Calculations on the reaction Rh(C2H4)2(Cp)* → Rh(cyclo[CCHCHCHCH])(C2H4)2* + H* on Rh(111) precovered with 3.8 NH per nm² (periodic surface cell of 1.57 square nanometres) with harmonic transition-state theory on r2SCAN+rVV10//rev-vdW-DF2 (remark: the same calculation in rev-vdW-DF2 missed its lab check on clean surfaces' barriers; the slab's lower magnetic state isn't used; may be too fast, as any rise to the separated fragments isn't counted) yield a log10 of the forward rate constant in s⁻¹ (200 °C) of 7.6, a log10 of the forward rate constant in s⁻¹ (300 °C) of 8.5 and a log10 of the forward rate constant in s⁻¹ (400 °C) of 9.2. Calculations on the reaction RuO(Cp)* → Ru(Cp)* + O* on Ru(0001) with harmonic transition-state theory on r2SCAN+rVV10//rev-vdW-DF2 (remark: the same calculation in rev-vdW-DF2 missed its lab check on barriers) yield a log10 of the forward rate constant in s⁻¹ (200 °C) of 11.0, a log10 of the forward rate constant in s⁻¹ (300 °C) of 11.3, a log10 of the forward rate constant in s⁻¹ (400 °C) of 11.5 and a log10 of the backward rate constant in s⁻¹ (300 °C, per site at unit coverages) of 4.7.